[rev-vdW-DF2] solid Ga(CH2SiMe3)3 (CH2SiMe3 has SMILES C[Si](C)(C)[CH2-]), molecular crystal, space group P-1, 2 formula units per primitive cell, hypothetical packing copied from the In analogue (remark: this method missed its lab check on differences between like compounds; probably too high, as the crystal has no thermal expansion or disorder): Δ_subS at 298 K and 1 bar = 278 J/(mol K)
[RPBE ΔSCF on r2SCAN+rVV10 geometries] bare W(110), N atom (bonded to 2 C and Hf, and to W of the surface; one of 3 alike) of intact adsorbed Hf(NEtMe)4, coverage 0.67 per nm² (remark: its lab check passed, but had no case like this): N 1s core-level binding energy relative to E_F (calibrated against one experimental peak) = 398.66 eV
[DFT-HSE06] InAl₃P₄ (space group #215), Ru replacing In, an ordered alloy (remark: a charge may not be stable): minimum stable charge q_min = -2 e
[rev-vdW-DF2] reaction SiH₂I₂* → SiH₂I* + I* on Si-terminated IrSi(011) (axes b < a < c) precovered with 7.6 Si per nm², 1.57 nm² cell (remark: DFT didn't follow the whole path): Si-I bond length in the transition state (breaking bond) = 2.52 Å, abs(ν_imag) at the TS, rigid slab = 72 1/cm, Bader charge on the adsorbate in the transition state (net) = -0.07 e, zero-point energy correction to the forward activation energy = -0.01 eV
[PBEsol ΔSCF on r2SCAN+rVV10 geometries] hydroxylated α-cristobalite SiO₂(101) (single silanols, 4.9 OH/nm²), Pd atom (in a molecule with no bond to the surface; bonded to 4 O) of intact adsorbed Pd(acac)2, coverage 0.61 per nm² (remark: not checked against measurements; less sure for a transition metal in a compound): core-level Pd 3d5/2 binding-energy shift (relative to Pd bonded to 4 O in gaseous Pd(acac)2) = 0.67 eV
[rev-vdW-DF2] H₂ adsorbed on (211)-oriented iridium after prior adsorption of 2.2 C₅H₅ groups per nm², 1.82 nm² cell (remark: it may split as it lands): net adsorbate charge (Bader partitioning of the electron density) = -0.02 e, ΔΦ (after minus before adsorption) = 0.00 eV, highest harmonic vibrational frequency of the adsorbate = 4193 1/cm
[PBEsol on HSE06 geometries] amorphous HfO2 on amorphous InGaZnO4, O vacancy (charge +2; 0.9 Å into the amorphous InGaZnO4 from the interface; nearest its centre are O at 2.2 Å, O at 2.2 Å and O at 2.2 Å) in a stack (remark: atoms' shifts narrowly missed their lab check; one small model of the interface; includes a wider rearrangement of the stack): defect-induced O 1s XPS binding energy shift in the initial-state approximation for the one atom of the lower-valued of 2 types located 2.2 Å from the center of the defect = 0.27 eV, mean initial-state O 1s core-electron binding energy shift (ΔCEBE) induced by the defect on 2 atoms lying 2.2 Å from its centre, the higher in value of 2 classes at that radius = 0.48 eV, initial-state Hf 4f binding energy shift due to the defect, for a single atom 2.3 Å from the defect centre = 0.48 eV, initial-state Ga 2p core-electron binding energy shift (ΔCEBE) induced by the defect on one atom lying 2.4 Å from its centre, the 3rd of 3 classes at that radius from highest to lowest value = 0.29 eV, defect-induced initial-state Ga 2p binding-energy shift for one atom 2.4 Å from the defect center (2nd highest value among 3 site types at that distance) = 0.40 eV, defect-induced ΔE_B(Ga 2p) (initial state, one atom 2.4 Å from the defect center, highest of 3 distinct values there) = 0.56 eV
[ωB97M-V//ωB97X-D3(BJ)] gaseous Pt(CO)3(SMe2), name: tricarbonyl(dimethyl sulfide)platinum: Pt 5d character of the orbital vacated on vertical ionization = 38 %, S 3p character of the orbital vacated on vertical ionization = 33 %, C 2p character of the orbital vacated on vertical ionization = 11 %, O 2p character of the orbital vacated on vertical ionization = 7 %, r_rms (ionized orbital, vertical ionization) = 2.1 Å
[B3LYP-D4/C-PCM] transition state for aqueous cleavage of the Al-N bond in the AlCl₂(H₂O)-NH₂ cluster model of AlN by OH⁻, 3 further explicit waters, etchant at 1 mol/L, hydrolysis; at this point: Al-N breaks: distance between the central Al and the leaving N = 2.974 Å, magnitude of the imaginary vibrational frequency = 98 1/cm
[DFT-PBEsol] single Cl adatom on the Rh(111) surface: minimum adatom–Rh distance at the TS of the lowest-barrier hop = 2.35 Å, Δz from the clean surface's topmost atom, at the saddle point of the hop with the lowest activation energy = 1.95 Å, atoms-in-molecules (AIM) charge at the saddle point of the minimum-barrier hop = -0.36 e, absolute Hirshfeld spin moment of the adatom at the saddle point of the easiest hop = 0.00 μB
[r2SCAN with semicore states] amorphous In-Ga-Zn oxide (In:Ga:Zn = 2:3:1), O atom (bonded to 1 In, 1 Ga and 1 Zn at 1.84 to 2.04 Å), defect-free, quenched sample 7 (remark: such values missed their lab check; a learned potential made the glass): ¹⁷O quadrupole coupling C_Q (eQV_zz/h) = 4.55 MHz
[HISS] oxygen vacancy near the a-Y₂O₃/a-SiO₂ interface, 3.0 Å into the amorphous SiO2 from interface 1, at a site bonded to 2 Si (remark: one site in one model; a metastable level in HSE06; the same calculation in HSE06 missed its lab check): trap energy E_T − E_V for the +1/0 transition, with respect to the a-Y₂O₃ valence band = 1.00 eV
[DFT-r2SCAN] amorphous In-Ga-O with In:Ga = 1:5, Ga atom (bonded to 4 O; 3.34 Å from the defect) at an O vacancy (charge +2; the missing O was bonded to 1 In and 2 Ga; nearest metals Ga at 2.2 Å, In at 2.3 Å, Ga at 2.7 Å, Ga at 2.9 Å and Ga at 3.3 Å) (remark: such values missed their lab check; a learned potential made the glass): ⁷¹Ga quadrupolar coupling constant C_Q = 10.9 MHz, EFG tensor asymmetry = 0.85
[HISS] hexagonal lanthanum oxide, Ti replacing La, net spin 1 μB at charge +2 and 0 μB at charge +1 (remark: such values missed their lab check): E_em^vert (e⁻ capture, initial q = +2) = 3.54 eV
[r2SCAN+rVV10] amorphous InGaZnO4 with 6.9 OH per nm², band of the O-H stretch of weakly hydrogen-bonded OH bonded to Ga (one mode per cell) at the reacting site before the step O-H* + HfCl4 → O-HfCl3* + HCl, 1.2 nm² cell (remark: such values missed their lab check in r2SCAN+rVV10; one small patch, and a learned potential made the glass; rough for a hydrogen-bonded group): anharmonicity-corrected wavenumber (Morse model) = 3491 1/cm
[RPBE on r2SCAN geometries] WC (space group P-6m2), Cr migration by the vacancy mechanism, on W's site, paired with a vacancy of W (remark: not checked against measurements; activation energies built on it missed their lab check): activation energy for migration within the (001) plane = 3.66 eV, upper-bound activation energy for migration in three dimensions = 4.02 eV, highest saddle-point energy for solute jumps, relative to the most stable solute–vacancy pair = 2.91 eV
[HISS] Hf on Si's site near the interface of HfO2 on Si(001), 2.7 Å into the Si from interface 2, the lower (001) face of Si against HfO2, at a site bonded to 4 Si (remark: one site in one model; shallow levels aren't counted): q(E_F = E_VBM), Si = 1 e, thermodynamically stable charge state for E_F at the Si CBM = 0.00 e
[HSE06 ΔSCF on r2SCAN+rVV10 geometries] hydroxylated α-Al₂O₃(0001) termination with 15.3 μ-OH/nm², O atom (in C4H10AlO4; bonded to C and O; accepting an H bond from O) of the adsorbed product of the step O-AlMe(OiPr)* + O3 → O-Al(OiPr)(OOOMe)* (earlier: AlMe2(OiPr) monomer binds at O-H and loses Me as CH4), coverage 0.73 per nm² (remark: its lab check passed, but had no case like this; the product may have lower forms; less sure, as electrons probably drifted into a level that the hole pulls down): O 1s BE (vs. E_vac of the adsorbate-free surface, one-point calibration to experiment) = 537.77 eV, XPS chemical shift of O 1s from the substrate component = 3.61 eV
[ωB97X-D3(BJ)] gaseous GeHF3: magnitude of the dipole moment = 2.47 D
[r2SCAN with semicore states] amorphous In-Ga-Zn-O (In:Ga:Zn = 1:2:1), Ga atom (bonded to 4 O at 1.78 to 1.87 Å), defect-free, quenched sample 6 (remark: such values missed their lab check; a learned potential made the glass): ⁷¹Ga quadrupolar coupling constant C_Q = 34.4 MHz
[r2SCAN on HSE06 geometries] monoclinic gallium oxide, Sn replacing Ga neighboring C replacing O, charge 0, spin 1/2, on the Ga site with 6 O at a mean 2.00 Å and the O site with 3 Ga at a mean 1.87 Å, about Cs symmetry, nucleus: O with 3 Ga at 1.84 to 1.96 Å, 2.75 Å from the atom with the most spin (remark: this charge is never the stable one): C_Q(¹⁷O) = 6.21 MHz, spin density integrated over the atom's Voronoi cell = 0.054 electrons
[HSE06 on r2SCAN geometries] BAs (boron arsenide) (space group #216), substitutional Cd on the B site at the As-core 30° Shockley partial, Burgers vector 1/6⟨112⟩, line along ⟨110⟩, glide plane (111), core structure: glide set, with its core atoms paired along the line, one defect per 13.5 Å of line (remark: not checked against measurements; includes the potential of a charged line, which depends on the cell): 0/-1 charge-state transition energy at the dislocation core, referenced to the bulk valence band edge = 0.28 eV
[DFT-HSE06] hexagonal gallium nitride, P replacing N neighboring Mg replacing Ga, charge 0, spin 1/2, about C3v symmetry, nucleus: Ga with 4 N at 1.91 to 1.96 Å, 3.74 Å from the atom with the most spin, mean of 6 alike (remark: the isotropic part lacks core polarization): gallium-69 hyperfine parameter along the principal axis of weakest coupling = -7.21 MHz, ⁶⁹Ga principal hyperfine coupling constant (second largest in magnitude) = -7.83 MHz, ⁶⁹Ga A-tensor eigenvalue of largest magnitude = -8.12 MHz
[DFT-HSE06] monoclinic ZrO2 (space group P21/c), Si on Zr's site next to Sr on Zr's site, charge -1, spin 1/2, about C1 symmetry, nucleus: O with 1 O at 2.11 Å and 3 Zr at 2.17 to 2.27 Å, with the most spin (remark: this charge is never the stable one): ¹⁷O isotropic hyperfine coupling constant = -69.8 MHz, axial component of the ¹⁷O hyperfine tensor, (A∥ − A_iso)/2 = -106 MHz, C_Q(¹⁷O) = -10.8 MHz, asymmetry parameter of the electric-field-gradient (EFG) tensor = 0.10, spin density integrated over the atom's Voronoi cell = 0.671 electrons, s-projected spin magnetization within the atom's PAW sphere = 0.013 electrons